Calculated properties

r2SCAN meta-GGA gives the (010) facet of Ti2Co3Ni3 (Pmmm) a specific surface energy of 2.7 J/m².
r2SCAN meta-GGA predicts that the (001) surface of In6S7 (P21/m) (remark: may be polar) has a specific surface energy of 0.4 J/m².
r2SCAN meta-GGA predicts that the (112) facet of MnCo4Ge6 (I-42m) has a specific surface energy of 1.3 J/m².
r2SCAN meta-GGA gives the (001) facet of Mg5RhPd5Pb (P4/mmm) a specific surface energy of 0.6 J/m².
r2SCAN meta-GGA gives the (101) facet of WRe2Fe2CoP3 (Pnma) a specific surface energy of 2.2 J/m².
r2SCAN meta-GGA predicts that the (101) surface of Sr4Ti4O11 (Amm2) has a specific surface energy of 1.1 J/m².
r2SCAN meta-GGA predicts that the (110) facet of Dy3SbO6 (I213) has a specific surface energy of 0.9 J/m².
r2SCAN meta-GGA gives the (112) surface of MgRhP (Pnma) a specific surface energy of 1.0 J/m².
r2SCAN meta-GGA predicts that the (111) facet of Na2Ba4Ca3MgB6N12 (C2/m) (remark: may be polar) has a specific surface energy of 1.1 J/m².
r2SCAN meta-GGA gives the (010) facet of wurtzite-stannite Cu2MnGeSe4 a specific surface energy of 0.2 J/m².
r2SCAN meta-GGA gives the (410) surface of BaTm2O4 (Pnma) a specific surface energy of 1.2 J/m².
r2SCAN+rVV10 predicts that the (112) surface of RbReO4 (Pnma) has a specific surface energy of 0.3 J/m².